A sheet of Janus SnSSe (space group P3m1) (2 layers) was studied in HSE06@PBE (remark: doubtful), where its electron affinity (EA) equals 5.38 eV.

Within DFT (PBE), the neutral point defect Vac_Mn in cubic perovskite rubidium trifluoromanganate (30-atom cell) is found to have an average outward displacement of the defect's nearest neighbors of 0.312 angstrom and a largest atomic shift in the host crystal of 0.349 angstrom.

In the lab, AlN (P63mc) shows an ionisation energy of 9.5 eV (air-exposed epitaxial film, unchanged after sputter and anneal, synchrotron ARUPS). aluminium nitride(110) (space group #216) (6.2 Å film) was studied in DFT (PBEsol), where its valence band maximum below the vacuum level equals 5.80 eV.

Within Stillinger-Weber (force field), the (11-20) surface of Cd5S3Se2 (space group R3m) (8.5 Å film) is found to have a surface energy σ of 0.85 J/m2.

Within r2SCAN+rVV10, the neutral point defect Vac_Se (site 2 of 3) in ordered PtS0.75Se0.75Te0.5 (space group #6) (24-atom cell) is found to have an electronic density of states near the Fermi level (within about 0.4 eV) of 0.282 states/eV per atom.

The neutral point defect Na_Nb in ordered NaTa0.5Nb0.5O3 (space group #148) (40-atom cell) was studied in DFT (LDA), where its cell spin magnetic moment equals 4 μB and its maximum local spin moment equals 0.400 μB.

ordered Mg0.25Cd0.75S0.5Se0.5 (space group #8) was studied in PET-MAD-S 1.6 (machine-learned potential), where its cell volume per atom equals 26.3 Å³ per atom.

Within DFT (r2SCAN), Ga2BAsSb2 (space group #44) is found to have a theoretical E_g of 0.00 eV.

The point defect Ge_Al (4-fold site) in PtCuAl4 (space group #166) (1 in 16) was studied in DFT (r2SCAN), where its electronic density of states near the Fermi level (within about 0.4 eV) equals 0.320 states/eV per atom.

Within PBE+D3(BJ), ordered In0.5Ga0.5Se (space group #8) is found to have a length of lattice vector a of 6.751 angstrom, a unit-cell parameter b of 11.69 angstrom, a lattice parameter c of 8.432 angstrom, a D_calc of 5.319 g/cm3, an average nearest-neighbor distance of 2.515 angstrom and an angle β between the conventional lattice vectors a and c of 105.5 °.

WMoO6 (space group Amm2) was studied in LAK, where its theoretical lowest direct band-gap energy E_dir equals 1.381 eV.

half-Heusler TaFeSb was studied in SCAN (remark: doubtful: it includes the strain energy of another functional's geometry), where its enthalpy of formation equals -0.29 eV per atom.